## Ga<sub>2</sub>AuAgZr<sub>8</sub> [P422]
WC results
density of states within about 0.4 eV of the Fermi level: 1.205 states/eV per atom

## Sc<sub>2</sub>La<sub>6</sub>SO [Fm-3m]
r2SCAN results
density of states within about 0.4 eV of the Fermi level: 1.182 states/eV per atom
highest zone-centre vibration of the computed cell: 324.3 cm⁻¹